Compound, Symmetry, System, Theory, Result
PdMoSi, F-43m, -, DFT-PBE, volume 17.3 Å³ per atom
Al₃In₂Ni₁₀, Pnnm, -, DFT-PBE, largest spin moment on one atom 0.000 μB
NiCrBi₂O₆, C2/c, -, DFT-r2SCAN, largest spin moment on one atom 2.290 μB
Al₄CuNi₂Co, Pmmm, +1.5% strain applied along the [001] axis, DFT-PBEsol, lattice constant a 2.846 Å; lattice constant b 5.708 Å; lattice constant c 5.870 Å; density 6.056 g/cm³; mean distance to the nearest neighbour 2.476 Å; shortest distance from Co to its first shell of neighbours 2.476 Å